RPBE on rescaled r2SCAN geometries predicts that Clᵢ in CuAl₂ (I4/mcm, no. 140) (p(Cl₂) = 1 bar, compound formation neglected) (remark: not checked against measurements) has a log10 of the solubility in Cl atoms per host atom (100 °C) of -23.4, a log10 of the solubility in Cl atoms per host atom (400 °C) of -15.2 and a log10 of the solubility in Cl atoms per host atom (800 °C) of -11.3.